AgNiZr2F11 (C2/m) was studied in r2SCAN meta-GGA, where its net spin moment equals 0.13 Bohr magnetons per atom.